DFT results

formula, space group, system, functional, remark, magnetic moment [μB/atom]
Cl5MoORb2, I4mm, ε_biax = +1% in the (110) plane, mBJ, -, 0.11
EuGe2PdRu, I-4m2, -, r²SCAN, -, 1.39
CmCl3, P63/m, [11-20]–[1-100] shear strain: +2.4%, r2SCANh, -, 1.75
MoFe3, Cmcm, -, GGA-PBEsol, -, 1.31
CeFTe, P4/nmm, -, GGA-PBEsol, -, 0.33
Ag4CoNi3, R3m, -, GGA-PBEsol, -, 0.38
Co2Ni9Pt, P4/mmm, -, v2-sregTM, -, 0.82
F6LiNiRb2, Fm-3m, FM state, r2SCAN-L, -, 0.10
PtSe2Te2V, Cm, uud state, HSE06+D3(BJ), -, 0.06
CuFeS3, R-3, -, HSE, -, 0.00
CuGa4MnSe8, R3m, ε_biax = +1.5% in the (0001) plane, r²SCAN, -, 0.28
Al10TiW, P312, "+1.5% (0001) biaxial strain, out-of-plane dimension fixed", SCAN+rVV10, doubtful, 0.11
Ba2RuS6Sr, I4/m, pressurized to 4.5 GPa, GGA-PBEsol, -, 0.00
V4Rh4As3P, Pm, on the lattice of Nb4Rh4As3P, HISS, -, 0.90
Co2Fe3Mn2Pt, C2/m, -, vdW-DF2, -, 2.12
Fe2InSi, P4/mmm, -, WC, -, 0.35
Al4CoMgO8, F-43m, -, HSE, -, 0.21
AgCo7, P-6m2, -, BEEF-vdW, -, 1.45
Al2DyIr, Cmcm, using the DyNiAl2 cell parameters, HSE, -, 1.37
TaRuCoGa, P-43m, -, r²SCAN, -, 0.25
Co8Fe3Ir3, Cmmm, uniaxial strain ε = +1.5% along [010], GGA-PBEsol, -, 1.46
B2CoGaO6, R-3, "collinear AFM, moments changing sign from one (0001) plane to the next", HSE, -, 0.00
AuFeNi2, R-3m, ε_biax = -0.75% in the (0001) plane, GGA-PBEsol, -, 0.96
Al6CoRh, R3m, -, GGA-PBEsol, -, 0.17